- O₄PtTi (110) in I4₁md, 13.8 Å film: vdW-DF2 EA 6.79 eV
- O₆SnSr₂Zr (010) in P2₁/c, 5.8 Å film: hybrid DFT (HSE06) calculated bandgap 4.30 eV
- GeSi₅ in P2, indium-on-germanium substitution, 1 in 8: PET-OMAD-S (machine-learned potential) energy of substitution 1.01 eV
- IrNi₃Si₄ in R3, neutral vacant nickel site, 32-atom cell: DFT (PBEsol) electronic density of states near the Fermi level (within about 0.4 eV) 0.314 states/eV per atom
- B₄Mg₁₁N₁₂Sc in Cm, far pair: optPBE-vdW (remark: doubtful: it includes the strain energy of another functional's geometry) binding energy E_b of the defect pair (negative for attraction) -0.053 eV
- Al₅Ni₄Ti in P4/mmm: hybrid DFT (HSE06) electronic density of states near the Fermi level (within about 0.2 eV) 0.356 states/eV per atom
- Sr2OI2 in Ibam, S substituting for I, 1 in 12: r2SCAN+rVV10 (remark: doubtful: it includes the strain energy of another functional's geometry) energy of substitution 2.13 eV
- Cu₂LaO₄ in I4₁/a, neutral vacant copper site, 28-atom cell: DFT (r2SCAN) electronic density of states near the Fermi level (within about 0.4 eV) 0.182 states/eV per atom, spin polarization P close to the Fermi level 27.28 %, net spin magnetisation per cell 0.999 Bohr magnetons, largest single-site spin moment (m_max) 0.489 Bohr magnetons
- Mo₇Nb in P4/mmm, tantalum-on-niobium substitution, 1 in 4: DFT (r2SCAN) cell parameter a 4.477 Å, unit-cell parameter c 6.337 Å, average of the 8 shortest interatomic distances from the doping site 2.755 Å, change in average atomic volume 0.002 %
- BaBiIn₃, slab cut parallel to the (100) plane, about 7 Å thick: DFT (PBEsol) cell parameter a 4.880 Å, lattice parameter b 13.40 Å, avg. NN distance r_NN 3.114 Å, vertical height h between the lowest and highest atoms 5.228 Å
- Ca₇Mg₂N₆ in C2/m, oxygen-on-nitrogen substitution (5-fold site), 1 in 12: HISS calculated widest band gap in the vicinity of the Fermi level 1.573 eV, calculated energy of the lowest unoccupied state relative to the highest occupied state 0.722 eV, net spin magnetisation per cell 1 Bohr magnetons, largest single-site spin moment (m_max) 0.041 Bohr magnetons
- Ag₄CuIn (010) in Amm2, 8.8 Å film: DFT (PBEsol) calculated bandgap 0.00 eV
- MgHg2Zn2Se5 in I-4m2, (100) surface, 8.3 Å film: hybrid DFT (HSE06) ionization energy 6.07 eV
- Cl₂F₄LuY in I4/mmm: DFT (PBEsol) (remark: doubtful: the cell and its end members may not have kept one structure) excess enthalpy over a mechanical mixture of Fm-3m YLuF₆ and Fm-3m YLuCl₆ -9.341 meV atom⁻¹
- HfRhNi2 in P4/mmm, neutral C interstitial, 32-atom cell: DFT (r2SCAN) largest host-atom relaxation distance 0.084 Å
- RhPt2Cu8 in C2/m, (001) surface, 11.1 Å film: vdW-DF-C09 electronic density of states near the Fermi level (within about 0.2 eV) 0.492 states/eV per atom